Simulation summary

Crystal & Symmetry & Case & Functional & Remark & Result & measured \\
\hline
pair of neutral In and La atoms in vacuum & - & head-on approach along the lowest potential curve found, at the stated c.m. energy & scalar-relativistic MP2 & not checked against measurements & distance of closest approach (at 1000 eV) 0.737 Å; distance of closest approach (at 3000 eV) 0.532 Å & - \\
gaseous Zn(SMe) & - & name: (methanethiolato)zinc & ωB97M-V without VV10//ωB97X-D3(BJ) & - & dipole moment 1.69 D & - \\
pair of neutral Li and Na atoms in vacuum & - & lowest electronic state identified & scalar-relativistic r²SCAN & - & energy of the next electron configuration found above the lowest (0.05 Å apart) 0.82 eV; energy of the next electron configuration found above the lowest (0.07 Å apart) 0.34 eV; energy of the next electron configuration found above the lowest (0.1 Å apart) 0.08 eV; energy of the next electron configuration found above the lowest (0.125 Å apart) 0.11 eV; energy of the next electron configuration found above the lowest (0.15 Å apart) 0.02 eV; energy of the next electron configuration found above the lowest (0.2 Å apart) 0.21 eV & - \\
the aqueous reaction CH3C(O)OOH + SiH(OH)(GeH3)2 → CH3COOH + Si(OH)2(GeH3)2 & - & undissociated molecules at 1 mol/L in pure water, no explicit solvent & ωB97M-V/C-PCM//B3LYP-D4 & checked against only a few measurements & Gibbs energy of reaction at 25 °C -432.6 kJ/mol & - \\
cubic Co & Fm3̄m, no. 225 & (111) face, slab t = 16.0 Å, (1×1) relaxed, layer spacing at cut d = 2.00 Å & GGA-PBEsol & - & work function 5.19 eV & Co (fcc, Fm-3m): work function 5 eV \\
(101)-oriented α-cristobalite SiO₂ with 4.9 single surface silanol groups per square nanometer & - & etch step (*NH)(*O)2SiF + HF(g) + H2O(g) → (*NH)(*O)SiF2 + *OH + H2O(g) (HF breaking the Si-O back bond, with H2O as the proton's relay; NH in place of one of the site's O neighbours), computational cell spanning 1.63 nm² in the surface plane & HSE06-D3(BJ)//r²SCAN+rVV10 & not checked against measurements & co-adsorption energy of both molecules before reaction (negative if bound) -1.18 eV; reaction energy (from the separated reactants to the separated products) 0.26 eV; reaction energy (from the separated reactants to the separated products, at the best site found) -0.28 eV; reaction energy (from the separated reactants to the adsorbed products, before desorption) -0.43 eV & - \\
the gas-phase dissociative electron attachment e⁻ + BMeI2 → BI2⁻ + CH3 & - & - & PBE0-D3(BJ)//ωB97X-D3(BJ) & not checked against measurements & thermochemical threshold energy at 0 K 2.55 eV & - \\
zincblende InAs & F4̄3m, no. 216 & S_As, defect charge of +1 & r²SCAN & - & distance from S to In (the 4 nearest In) 2.69 Å & - \\
tetragonal strontium niobium oxide (SrNb₄O₆) & P4/mmm, no. 123 & r²SCAN geometry & r²SCAN + Boltzmann transport with a constant mean free path & not checked against measurements & transverse orbital magnetoresistance Δρ/ρ (averaged over three axes, with field times mean free path at 100 T nm) 2.1 %; transverse orbital magnetoresistance Δρ/ρ (averaged over three axes, with field times mean free path at 1000 T nm) 93 %; longitudinal orbital magnetoresistance Δρ/ρ (averaged over three axes, with field times mean free path at 100 T nm) 1.4 %; longitudinal orbital magnetoresistance Δρ/ρ (averaged over three axes, with field times mean free path at 1000 T nm) 20 % & - \\
AlH3(NMe3) adsorbed on bare Ru(0001) & - & molecularly adsorbed at 0.99 per nm² & r²SCAN+rVV10 & this method missed its lab check & adsorption energy (negative if bound) -4.70 eV & - \\
2H-WS₂ & P6₃/mmc, no. 194 & N_S–Cl_S pair, 2H polytype, at the measured lattice, charge 0, atom: N with 3 W at 2.00 to 2.01 Å, part of the defect & r²SCAN & - & Bader charge of N (ground state) -1.26 e & - \\
clean copper (111) surface & - & HfCl4 adsorbed on a full inhibitor layer of acetic acid (bound by AcOH → C2H3O2* + ½ H2; 6.7 per nm²), less one molecule per cell,, 1.48 nm² supercell, gas pressure 10 Pa & transition-state theory on r²SCAN+rVV10 & not checked against measurements; the inhibitors move aside, over an unknown barrier; with estimated vibrations & log10 of the equilibrium fractional coverage by the intact molecule, ignoring reactions (250 °C) 0.0 & - \\
amorphous Ga-Zn oxide (Ga:Zn = 5:1) & - & O atom (bonded to 4 Ga; 3.63 Å from the defect) at interstitial H (charge -1; as H on metal; nearest metals Ga at 1.6 Å, Ga at 2.5 Å, Ga at 2.8 Å, Ga at 3.0 Å and Ga at 3.3 Å) & LAK on r²SCAN geometries & such values missed their lab check; a learned potential made the glass; usually not the lowest form at this charge & quadrupole coupling C_Q of ¹⁷O 2.09 MHz & - \\
hexagonal gallium nitride (GaN) & P6₃mc, no. 186 & interstitial magnesium at an a-type threading edge dislocation (TED), Burgers vector 1/3⟨11-20⟩, line along [0001], glide plane (1-100), core structure: 5/7 ring, one defect per 10.4 Å of line & r²SCAN & not checked against measurements & transition level above the bulk valence band (0/-1, at the core) 1.85 eV & - \\
SiMe3(OEt) adsorbed on Mo(110), with half a layer of O in threefold hollows (2×1) & - & coverage 0.89 per nm², intact & r²SCAN+rVV10 & at best metastable, as a reacted form is lower in r2SCAN+rVV10 & deformation energy of the surface 0.04 eV; deformation energy of the adsorbate 0.17 eV; interaction energy of the deformed adsorbate and surface -1.12 eV; nonlocal dispersion term of the adsorption energy -0.63 eV & - \\
am-Ga₂O₃ & - & O atom (bonded to 3 Ga; 2.68 Å from the defect) (the higher in shift of 2 such) at an O vacancy holding one H (charge -1; as H on metal; the missing O was bonded to 3 Ga; nearest metals Ga at 1.1 Å, Ga at 1.6 Å, Ga at 2.5 Å, Ga at 3.1 Å and Ga at 3.4 Å) & r²SCAN & not checked against measurements; a learned potential made the glass; metals trap two of the electrons, and in HSE06 such forms are almost never as stable as charge +1; without the cell's charged background, about 0.2 eV higher per unit of positive charge; with the core hole its sign may differ & initial-state O 1s binding-energy shift (relative to its element's mean in the defect-free film) -0.35 eV; initial-state O 1s binding-energy shift (relative to the same atom without the defect) -0.02 eV & - \\
La3Pd4 & R-3 & r2SCAN structure & r²SCAN + Boltzmann transport with a constant mean free path & this method missed its lab check; the mean Hall coefficient's sign depends on the scattering that is assumed; the bands' parts of the mean Hall coefficient nearly cancel, so unequal scattering could change even its sign; so anisotropic that a polycrystal's value can lie far from the mean & ordinary weak-field Hall coefficient at 295 K (negative if electron-like) (field along a) -1.55 ×10⁻¹⁰ m³/C; ordinary weak-field Hall coefficient at 295 K (negative if electron-like) (field along c) 0.510 ×10⁻¹⁰ m³/C; ordinary weak-field Hall coefficient at 295 K (negative if electron-like) (averaged over directions) -0.866 ×10⁻¹⁰ m³/C & - \\
amorphous oxide of In and Zn in the atomic ratio 1:2 & - & Zn atom (bonded to 4 O; 3.54 Å from the defect) at interstitial H (charge -1; as H on metal; nearest metals Zn at 1.6 Å, Zn at 1.8 Å, Zn at 2.3 Å, Zn at 3.1 Å and In at 3.3 Å) & r²SCAN & not checked against measurements; a learned potential made the glass; usually not the lowest form at this charge; includes a lasting rearrangement of the glass; without the cell's charged background, about 0.2 eV higher per unit of positive charge; with the core hole its sign may differ & initial-state Zn 1s binding-energy shift (relative to its element's mean in the defect-free film) 0.02 eV; initial-state Zn 1s binding-energy shift (relative to the same atom without the defect) 0.17 eV & - \\
SiO on Si-terminated NiSi₂(111) & - & - & optB88-vdW//rev-vdW-DF2 & the same calculation in rev-vdW-DF2 missed its lab check on binding energies & harmonic free energy of adsorption at 10 Pa (200 °C) -1.29 eV; harmonic free energy of adsorption at 10 Pa (300 °C) -1.03 eV; harmonic free energy of adsorption at 10 Pa (400 °C) -0.78 eV & - \\
CH₄ on Si(100)-(2×1) with each dimer atom capped by a single F & - & molecularly adsorbed at 0.85 per nm² & RPBE-D3//r²SCAN+rVV10 & not checked against measurements & adsorption energy (negative if bound) -0.08 eV & - \\
HfBr₄/β-Mo₂N(001) (clean surface) & - & molecularly adsorbed at 0.69 per nm² & r²SCAN+rVV10 & the surface is metastable, as it has a lower form & shortest bond from adsorbate Hf to surface Mo 2.91 Å; shortest bond from adsorbate Br to surface Mo 2.68 Å; largest change in Br-Hf bond length on adsorption 0.214 Å & - \\
gas-phase abstraction Ir(MeCp)(chd) + H → Ir(cyclo[CH2CHCHCHCHCH])(MeCp) + H2 & - & chd: 1,3-cyclohexadiene & ωB97X-D3(BJ) & - & activation entropy at 298 K and 1 bar (from separated reactants, doublet path) -100.0 J/(mol K); zero-point contribution to the activation enthalpy (from separated reactants, doublet path) -6.6 kJ/mol & - \\
zincblende InP & F4̄3m, no. 216 & V_In, charge -1, spin 1, about C2v symmetry, nucleus: P with 3 In at 2.52 to 2.53 Å, 3.99 Å from the atom with the most spin, mean of 2 alike & HSE & a lower, rearranged state exists; the ground state is unsure; the isotropic part lacks core polarization & principal ³¹P hyperfine value (smallest in size) 57.6 MHz; principal ³¹P hyperfine value (middle in size) 58.7 MHz; principal ³¹P hyperfine value (largest in size) 78.2 MHz & - \\
wurtzite AlN & P6₃mc, no. 186 & Tiᵢ & r²SCAN with HSE06 band edges & a lower state may be missing; an unsure finite-size correction; such peaks were too low in GaN & emission peak if radiative (electron capture at charge +3) 2.52 eV & - \\